First-principles data

* ZnCaSi2N4 in #82: HISS calculated widest DOS gap near the Fermi level EF 4.959 eV, calculated energy of the lowest unoccupied state relative to the highest occupied state 4.959 eV
* trigonal silver fulminate (AgNCO), Li at the Ag position, 1 in 6: CAM-B3LYP calculated widest DOS gap near the Fermi level EF 7.614 eV, calculated energy of the lowest unoccupied state relative to the highest occupied state 7.614 eV
* Ti2Sn2SSe7 in P3m1, neutral Se vacancy (site 3 of 7), 36-atom cell: PBE0+SOC calculated widest DOS gap near the Fermi level EF 1.091 eV, calculated energy of the lowest unoccupied state relative to the highest occupied state 1.091 eV
* AuKRbSb in #11, Cs at the Rb position, 1 in 8: M11 calculated widest DOS gap near the Fermi level EF 5.745 eV, calculated energy of the lowest unoccupied state relative to the highest occupied state 5.745 eV